Rh2PtZn4 (I4/mmm, #139) / r2SCAN / CIE 1976 lightness: 83 / redness (a*): -2 / b*: 4 / C*: 4
Rh8Sn (I4/mmm, #139) / r2SCAN / CIE 1976 lightness: 88 / redness (a*): 1 / b*: 1 / C*: 1
Sr2Ir2Zn3 (C2/m, #12) / r2SCAN / CIE 1976 lightness: 78 / redness (a*): -1 / b*: 8 / C*: 8
Sc4Rh3Ga (P4/mmm, #123) / r2SCAN / CIE 1976 lightness: 73 / redness (a*): 3 / b*: 9 / C*: 9
Sc3AuN (Imma, #74) / r2SCAN / CIE 1976 lightness: 69 / redness (a*): -2 / b*: 2 / C*: 3
Y3In2Al (P4/mmm) / r2SCAN / CIE 1976 lightness: 82 / redness (a*): 1 / b*: -1 / C*: 2
Ni3AsSe (Pmc2_1, #26) / r2SCAN / CIE 1976 lightness: 80 / redness (a*): -1 / b*: 8 / C*: 8
ZrCo2Al5 (I4/mmm, #139) / r2SCAN / CIE 1976 lightness: 74 / redness (a*): -1 / b*: 2 / C*: 2